Simulation summary

crystal, symmetry, theory, atomic volume [Å³/atom]
Ba3NiRu2Ir3Sb2As4, P1, PET-OMat-S (machine-learned potential), 22.9
MgFeF4 (magnesium iron fluoride), C2/c, PET-OMat-S (machine-learned potential), 11.7
Rh-In compound Rh7In3, C2/m, PET-OMat-S (machine-learned potential), 15.9
Zr6MnAu, Cmmm, PET-OMat-S (machine-learned potential), 20.6
Ru-Rh compound Ru5Rh, Cm, PET-OMat-S (machine-learned potential), 13.8
Rb2SSe2, Cmc21, PET-OMat-S (machine-learned potential), 35.5
Cs4Pb2Cl4IBr3, Amm2, optB88-vdW, 40.3
Ti-Au-Zn-Al compound TiAuZnAl, P2/m, HSE06 hybrid DFT, 15.7